Compound  Space group  System  Method  Remark  Result  experiment
Heusler Co2MnGa  -  at 300 K  DFT (r2SCAN)  metallic, and in good metals electrons carry most of the heat; the lattice part leaves out scattering by electrons, so may be too high  electronic thermal conductivity by Wiedemann Franz at 300 K (PBEsol) 26 W/(m K); lattice thermal conductivity 33 W/(m K); isotopically pure lattice thermal conductivity 34 W/(m K); lattice thermal conductivity in 100 nm grains 24 W/(m K); lattice thermal diffusivity 10 mm²/s; isochoric heat capacity 3.30 MJ/(m³ K); heat capacity weighted anharmonic linewidth percent of frequency 0.41  -
D03-ordered Fe3Co  -  at 300 K  DFT (r2SCAN)  metallic, and in good metals electrons carry most of the heat; the lattice part leaves out scattering by electrons, so may be too high  electronic thermal conductivity by Wiedemann Franz at 300 K (PBEsol) 130 W/(m K); lattice thermal conductivity 89 W/(m K); isotopically pure lattice thermal conductivity 96 W/(m K); lattice thermal conductivity in 100 nm grains 54 W/(m K); lattice thermal diffusivity 27 mm²/s; isochoric heat capacity 3.25 MJ/(m³ K); heat capacity weighted anharmonic linewidth percent of frequency 0.20  -
CrB-type VB  Cmcm  at 300 K  DFT (r2SCAN)  metallic, and in good metals electrons carry most of the heat; the lattice part leaves out scattering by electrons, so may be too high  electronic thermal conductivity by Wiedemann Franz at 300 K 73 W/(m K); lattice thermal conductivity 160 W/(m K); isotopically pure lattice thermal conductivity 160 W/(m K); lattice thermal conductivity in 100 nm grains 49 W/(m K); lattice thermal diffusivity 53 mm²/s; isochoric heat capacity 3.03 MJ/(m³ K); heat capacity weighted anharmonic linewidth percent of frequency 0.22  -
AlB2-type ZrB2  P6/mmm  at 300 K  DFT (r2SCAN)  metallic, and in good metals electrons carry most of the heat; the lattice part leaves out scattering by electrons, so may be too high  electronic thermal conductivity by Wiedemann Franz at 300 K 140 W/(m K); lattice thermal conductivity 90 W/(m K); isotopically pure lattice thermal conductivity 130 W/(m K); lattice thermal conductivity in 100 nm grains 31 W/(m K); lattice thermal diffusivity 35 mm²/s; isochoric heat capacity 2.59 MJ/(m³ K); heat capacity weighted anharmonic linewidth percent of frequency 0.30  thermal conductivity = 60 W/(m K) (hexagonal, 293 K)
A15 V3Rh  -  at 300 K  DFT (r2SCAN)  metallic, and in good metals electrons carry most of the heat; the lattice part leaves out scattering by electrons, so may be too high  electronic thermal conductivity by Wiedemann Franz at 300 K 32 W/(m K); lattice thermal conductivity 60 W/(m K); isotopically pure lattice thermal conductivity 60 W/(m K); lattice thermal conductivity in 100 nm grains 32 W/(m K); lattice thermal diffusivity 21 mm²/s; isochoric heat capacity 2.82 MJ/(m³ K); heat capacity weighted anharmonic linewidth percent of frequency 0.15  -
Nb2Se  C2/m  at 300 K  DFT (r2SCAN)  metallic, and in good metals electrons carry most of the heat; the lattice part leaves out scattering by electrons, so may be too high  electronic thermal conductivity by Wiedemann Franz at 300 K 6.7 W/(m K); lattice thermal conductivity 7.0 W/(m K); isotopically pure lattice thermal conductivity 7.2 W/(m K); lattice thermal conductivity in 100 nm grains 4.9 W/(m K); lattice thermal diffusivity 3.4 mm²/s; isochoric heat capacity 2.08 MJ/(m³ K); heat capacity weighted anharmonic linewidth percent of frequency 0.52  -
Ta3B4  Immm  at 300 K  DFT (r2SCAN)  metallic, and in good metals electrons carry most of the heat; the lattice part leaves out scattering by electrons, so may be too high  electronic thermal conductivity by Wiedemann Franz at 300 K 76 W/(m K); lattice thermal conductivity (a) 71 W/(m K); lattice thermal conductivity (b) 56 W/(m K); lattice thermal conductivity (c) 45 W/(m K)  -
Zr3NiO  Cmcm  at 300 K  DFT (r2SCAN)  metallic, and in good metals electrons carry most of the heat; the lattice part leaves out scattering by electrons, so may be too high  electronic thermal conductivity by Wiedemann Franz at 300 K 11 W/(m K); lattice thermal conductivity 7.3 W/(m K); isotopically pure lattice thermal conductivity 7.6 W/(m K); lattice thermal conductivity in 100 nm grains 4.8 W/(m K); lattice thermal diffusivity 3.1 mm²/s; isochoric heat capacity 2.35 MJ/(m³ K); heat capacity weighted anharmonic linewidth percent of frequency 1.3  -
ordered TiGe0.25Si1.75  I212121  at 300 K  DFT (r2SCAN)  metallic, and in good metals electrons carry most of the heat; the lattice part leaves out scattering by electrons, so may be too high  electronic thermal conductivity by Wiedemann Franz at 300 K 52 W/(m K); lattice thermal conductivity 12 W/(m K); isotopically pure lattice thermal conductivity 12 W/(m K); lattice thermal conductivity in 100 nm grains 6.0 W/(m K); lattice thermal diffusivity 4.6 mm²/s; isochoric heat capacity 2.53 MJ/(m³ K); heat capacity weighted anharmonic linewidth percent of frequency 0.45  -
AuAl  P21/m  at 300 K  DFT (r2SCAN)  metallic, and in good metals electrons carry most of the heat; the lattice part leaves out scattering by electrons, so may be too high  electronic thermal conductivity by Wiedemann Franz at 300 K (PBEsol) 69 W/(m K); lattice thermal conductivity 2.5 W/(m K); isotopically pure lattice thermal conductivity 2.5 W/(m K); lattice thermal conductivity in 100 nm grains 1.8 W/(m K); lattice thermal diffusivity 1.1 mm²/s; isochoric heat capacity 2.27 MJ/(m³ K); heat capacity weighted anharmonic linewidth percent of frequency 3.5  -
MoRu7  P-6m2  at 300 K  DFT (r2SCAN)  metallic, and in good metals electrons carry most of the heat; the lattice part leaves out scattering by electrons, so may be too high  electronic thermal conductivity by Wiedemann Franz at 300 K 56 W/(m K); lattice thermal conductivity 28 W/(m K); isotopically pure lattice thermal conductivity 43 W/(m K); lattice thermal conductivity in 100 nm grains 19 W/(m K); lattice thermal diffusivity 9.9 mm²/s; isochoric heat capacity 2.81 MJ/(m³ K); heat capacity weighted anharmonic linewidth percent of frequency 0.20  -
titanium silicon carbide MAX phase  -  at 300 K  DFT (r2SCAN)  metallic, and in good metals electrons carry most of the heat; the lattice part leaves out scattering by electrons, so may be too high  electronic thermal conductivity by Wiedemann Franz at 300 K 39 W/(m K); lattice thermal conductivity (a) 22 W/(m K); lattice thermal conductivity (b) 22 W/(m K); lattice thermal conductivity (c) 15 W/(m K)  thermal conductivity = 43 W/(m K) (ceramic, approximate typical value)
ordered TiGe1.5Si0.5  Pmma  at 300 K  DFT (r2SCAN)  metallic, and in good metals electrons carry most of the heat; the lattice part leaves out scattering by electrons, so may be too high  electronic thermal conductivity by Wiedemann Franz at 300 K 31 W/(m K); lattice thermal conductivity (a) 16 W/(m K); lattice thermal conductivity (b) 15 W/(m K); lattice thermal conductivity (c) 7.6 W/(m K)  -
MnGaGe  P4/nmm  at 300 K  DFT (r2SCAN)  metallic, and in good metals electrons carry most of the heat; the lattice part leaves out scattering by electrons, so may be too high  electronic thermal conductivity by Wiedemann Franz at 300 K (PBEsol) 8.3 W/(m K); lattice thermal conductivity (a) 4.9 W/(m K); lattice thermal conductivity (b) 4.9 W/(m K); lattice thermal conductivity (c) 5.8 W/(m K)  -
Pd3B  Pnma  at 300 K  DFT (r2SCAN)  metallic, and in good metals electrons carry most of the heat; the lattice part leaves out scattering by electrons, so may be too high  electronic thermal conductivity by Wiedemann Franz at 300 K 50 W/(m K); lattice thermal conductivity (a) 4.1 W/(m K); lattice thermal conductivity (b) 2.8 W/(m K); lattice thermal conductivity (c) 3.2 W/(m K)  -
WRu7  P-6m2  at 300 K  DFT (r2SCAN)  metallic, and in good metals electrons carry most of the heat; the lattice part leaves out scattering by electrons, so may be too high  electronic thermal conductivity by Wiedemann Franz at 300 K 51 W/(m K); lattice thermal conductivity 19 W/(m K); isotopically pure lattice thermal conductivity 25 W/(m K); lattice thermal conductivity in 100 nm grains 13 W/(m K); lattice thermal diffusivity 6.7 mm²/s; isochoric heat capacity 2.80 MJ/(m³ K); heat capacity weighted anharmonic linewidth percent of frequency 0.23  -
TiPt8  I4/mmm  at 300 K  DFT (r2SCAN)  metallic, and in good metals electrons carry most of the heat; the lattice part leaves out scattering by electrons, so may be too high  electronic thermal conductivity by Wiedemann Franz at 300 K 60 W/(m K); lattice thermal conductivity 5.2 W/(m K); isotopically pure lattice thermal conductivity 5.3 W/(m K); lattice thermal conductivity in 100 nm grains 4.1 W/(m K); lattice thermal diffusivity 2.0 mm²/s; isochoric heat capacity 2.63 MJ/(m³ K); heat capacity weighted anharmonic linewidth percent of frequency 1.2  -
Hf3Si2  P4/mbm  at 300 K  DFT (r2SCAN)  metallic, and in good metals electrons carry most of the heat; the lattice part leaves out scattering by electrons, so may be too high  electronic thermal conductivity by Wiedemann Franz at 300 K 21 W/(m K); lattice thermal conductivity (a) 34 W/(m K); lattice thermal conductivity (b) 34 W/(m K); lattice thermal conductivity (c) 36 W/(m K)  -
Nb4N5  I4/m  at 300 K  DFT (r2SCAN)  metallic, and in good metals electrons carry most of the heat; the lattice part leaves out scattering by electrons, so may be too high  electronic thermal conductivity by Wiedemann Franz at 300 K 6.7 W/(m K); lattice thermal conductivity (a) 14 W/(m K); lattice thermal conductivity (b) 14 W/(m K); lattice thermal conductivity (c) 18 W/(m K)  -
CrB4  Pnnm  at 300 K  DFT (r2SCAN)  metallic, and in good metals electrons carry most of the heat; the lattice part leaves out scattering by electrons, so may be too high  electronic thermal conductivity by Wiedemann Franz at 300 K 47 W/(m K); lattice thermal conductivity 73 W/(m K); isotopically pure lattice thermal conductivity 81 W/(m K); lattice thermal conductivity in 100 nm grains 35 W/(m K); lattice thermal diffusivity 23 mm²/s; isochoric heat capacity 3.13 MJ/(m³ K); heat capacity weighted anharmonic linewidth percent of frequency 0.27  -
HfGe2  Cmcm  at 300 K  DFT (r2SCAN)  metallic, and in good metals electrons carry most of the heat; the lattice part leaves out scattering by electrons, so may be too high  electronic thermal conductivity by Wiedemann Franz at 300 K 28 W/(m K); lattice thermal conductivity (a) 15 W/(m K); lattice thermal conductivity (b) 5.2 W/(m K); lattice thermal conductivity (c) 17 W/(m K)  -
L12 TiRh3  -  at 300 K  DFT (r2SCAN)  metallic, and in good metals electrons carry most of the heat; the lattice part leaves out scattering by electrons, so may be too high  electronic thermal conductivity by Wiedemann Franz at 300 K 61 W/(m K); lattice thermal conductivity 19 W/(m K); isotopically pure lattice thermal conductivity 19 W/(m K); lattice thermal conductivity in 100 nm grains 13 W/(m K); lattice thermal diffusivity 6.7 mm²/s; isochoric heat capacity 2.80 MJ/(m³ K); heat capacity weighted anharmonic linewidth percent of frequency 0.54  -
gamma-molybdenum monocarbide  -  at 300 K  DFT (r2SCAN)  metallic, and in good metals electrons carry most of the heat; the lattice part leaves out scattering by electrons, so may be too high  electronic thermal conductivity by Wiedemann Franz at 300 K 87 W/(m K); lattice thermal conductivity 180 W/(m K); isotopically pure lattice thermal conductivity 400 W/(m K); lattice thermal conductivity in 100 nm grains 54 W/(m K); lattice thermal diffusivity 65 mm²/s; isochoric heat capacity 2.79 MJ/(m³ K); heat capacity weighted anharmonic linewidth percent of frequency 0.13  -
Ti2GaN MAX phase  -  at 300 K  DFT (r2SCAN)  metallic, and in good metals electrons carry most of the heat; the lattice part leaves out scattering by electrons, so may be too high  electronic thermal conductivity by Wiedemann Franz at 300 K 33 W/(m K); lattice thermal conductivity 18 W/(m K); isotopically pure lattice thermal conductivity 19 W/(m K); lattice thermal conductivity in 100 nm grains 10 W/(m K); lattice thermal diffusivity 6.9 mm²/s; isochoric heat capacity 2.60 MJ/(m³ K); heat capacity weighted anharmonic linewidth percent of frequency 0.73  -